Simulation summary

YCuSTe in No. 14 was studied in PET-OMat-S (machine-learned potential), where its shear modulus (Hill average) equals 27.55 GPa, its Young's modulus (Hill average) equals 71.75 GPa, its Poisson's ratio (Hill average) equals 0.302, its longitudinal speed of sound in a polycrystal equals 4.059 km/s, its transverse speed of sound in a polycrystal equals 2.161 km/s and its elastic Debye temperature equals 256.7 K.

strontium cobalt tungstate in No. 225 (+1.6% (001) biaxial strain, out-of-plane dimension fixed) was studied in GGA-PBEsol, where its mean distance to the nearest neighbour equals 2.113 Å, its shortest distance from Sr to its first shell of neighbours equals 2.803 Å and its longest distance from Sr to its first shell of neighbours equals 2.824 Å.

HfSi2C3 in P3m1 was studied in LDA, where its density of states within about 0.2 eV of the Fermi level equals 0.405 states/eV per atom.

Within OFR2, BaIr in No. 166 is found to have a volume of 36.5 Å³/atom.

PuPt5 in R3m was studied in r²SCAN, where its volume equals 17.5 Å³/atom.

AgH$_{4}$C$_{2}$N$_{3}$O$_{2}$ in No. 14 was studied in revPBE0, where its theoretical band gap equals 4.63 eV.

Within HSE06, ZrP$_{12}$ in No. 225 is found to have a density of states within about 0.4 eV of the Fermi level of 0.649 states/eV per atom.

Within rVV10, ruthenium(III) iodide in No. 162 is found to have a volume of 32.9 Å³/atom.